{"formula": "hexagonal lanthana", "case": "iridium incorporated on the lanthanum sublattice", "xc": "r2SCAN", "nearest-neighbour Ir–O distance, charge state +4 [angstrom]": 1.92, "displacement of Ir from the lattice site in charge state +4 [angstrom]": 0.26, "nearest-neighbour Ir–O distance, charge state +3 [angstrom]": 1.96, "displacement of Ir from the lattice site in charge state +3 [angstrom]": 0.25, "nearest-neighbour Ir–O distance, charge state +2 [angstrom]": 2.02, "displacement of Ir from the lattice site in charge state +2 [angstrom]": 0.27}
{"formula": "Mg1 O2 Zn1", "sg": "Pmc21", "case": "iridium incorporated on the zinc sublattice, an ordered alloy", "xc": "DD-RSH-CAM", "nearest-neighbour Ir–O distance, charge state 0 [angstrom]": 2.13, "displacement of Ir from the lattice site in charge state 0 [angstrom]": 0.03, "nearest-neighbour Ir–O distance, charge state -1 [angstrom]": 1.94, "displacement of Ir from the lattice site in charge state -1 [angstrom]": 0.58}
{"formula": "wurtzite BeO", "sg": "P63mc", "case": "Ir on Be's site", "xc": "DD-RSH-CAM", "nearest-neighbour Ir–O distance, charge state 0 [angstrom]": 2.03, "displacement of Ir from the lattice site in charge state 0 [angstrom]": 0.01, "nearest-neighbour Ir–O distance, charge state -1 [angstrom]": 1.99, "displacement of Ir from the lattice site in charge state -1 [angstrom]": 0.29, "nearest-neighbour Ir–O distance, charge state -2 [angstrom]": 1.96, "displacement of Ir from the lattice site in charge state -2 [angstrom]": 0.65}